| formula | symmetry | functional | remark | formation energy [eV per atom] |
|---|---|---|---|---|
| trigonal Ge$_{3}$S$_{4}$Te$_{2}$ | P3m1, trigonal | PET-MAD-S 1.6 (machine-learned potential) | doubtful: it includes the strain energy of another functional's geometry | -0.1 |